Calculated properties

When LaNiBi (F-43m, #216) is calculated with r2SCAN, the longitudinal piezoelectric e constant maximised over direction is 0.30 C/m2, the maximum longitudinal piezoelectric strain coefficient is 5.6 pC/N, the largest piezoelectric shear constant d is 9.7 pC/N, the magnitude of the hydrostatic piezoelectric coefficient d_h is 0.0 pC/N, the maximum g_33 over all directions is 26.0 mV m/N and the max. coupling kt² is 0.4 %.